{"compound": "wurtzite AlN", "space_group": "P63mc", "system": "B on Al's site next to Mg on Al's site, charge +1, spin 1, about Cs symmetry, nucleus: Al with 4 N at 1.87 to 1.92 Å, 1.92 Å from the atom with the most spin", "method": "PBEsol on HSE06 geometries", "remark": "the isotropic part lacks core polarization", "isotropic ²⁷Al HFCC [MHz]": -10.4, "axial part b of the aluminum-27 hyperfine interaction (A∥ = A_iso + 2b) [MHz]": 0.53}
{"compound": "alpha-Al₂O₃", "space_group": "R3̄c, rhombohedral", "system": "magnesium replacing aluminum paired with zirconium replacing aluminum, charge -1, spin 1/2, about C1 symmetry, nucleus: Al with 6 O at 1.80 to 2.00 Å, 3.27 Å from the atom with the most spin", "method": "PBEsol on HSE06 geometries", "remark": "the isotropic part lacks core polarization", "isotropic ²⁷Al HFCC [MHz]": 17.3, "axial part b of the aluminum-27 hyperfine interaction (A∥ = A_iso + 2b) [MHz]": 0.78}